1. Ba8Te4Se3S [R-3m, No. 166], temp. 600 K: r2SCAN+rVV10 lattice thermal conductivity κL in the a direction 1.7 W/(m·K), κ_lat (b axis) 1.7 W/(m·K), κph ∥ c 2.1 W/(m·K)